We ran r2SCAN ΔSCF on r2SCAN+rVV10 geometries on a surface C atom (bonded to 3 H, and to B of the adsorbate; 0.3 Å below the adsorbate-free surface's top heavy atom) beside reacted BCl3 (split into CH3BCl2 (with CH3 from the slab, with no bond to the surface) and Cl (on Si)) on amorphous SiO2 (OSiMe3: 2.1 nm⁻², OH: 2.1 nm⁻²) (surface coverage 0.69 nm⁻²) (remark: its lab check passed, but had no case like this; one small patch, and a learned potential made the glass; the surface is metastable, as it has a lower form; other products may be lower) and found that its C 1s BE (vs. E_vac of the adsorbate-free surface, one-point calibration to experiment) is 289.39 eV.